Calculated properties

antiferrodistortive strontium titanium oxide, ruthenium substitutional on titanium (Ru_Ti), charge 0, spin 1, about C1 symmetry, nucleus: Sr with 12 O at 2.65 to 2.87 Å, 3.39 Å from the atom with the most spin / r2SCAN on HSE06 geometries (remark: some of the distortion may be the host's own; the isotropic part lacks core polarization) / isotropic ⁸⁷Sr hyperfine coupling a -0.69 MHz / axial ⁸⁷Sr hyperfine coupling b (A∥ = a + 2b) -0.12 MHz
monoclinic HfO2 [P21/c], Sr on Hf's site, charge -1, spin 1/2, about C1 symmetry, nucleus: Sr with 7 O at 2.28 to 2.48 Å, part of the defect, 2.38 Å from the atom with the most spin / PBEsol on HSE06 geometries (remark: this charge is never the stable one; the isotropic part lacks core polarization) / isotropic ⁸⁷Sr hyperfine coupling a -13.0 MHz / axial ⁸⁷Sr hyperfine coupling b (A∥ = a + 2b) -5.94 MHz